Q: What does r²SCAN with HSE06 band edges give for Nd on the Hg site in monoclinic Cu2HgIn2S5 [Cm, no. 8] (remark: 4f levels left out)?
A: The (+/0) CTL above the VBM is 0.74 eV and the (+/0) CTL below the CBM is 0.01 eV.

Task: estimate the r²SCAN+rVV10 with HSE06 band edges result for Sb on the Sn site in tetragonal Cu2MgSnTe4 [I-4, no. 82].
Answer: (+/0) CTL above the VBM 0.32 eV and (+/0) CTL below the CBM 0.39 eV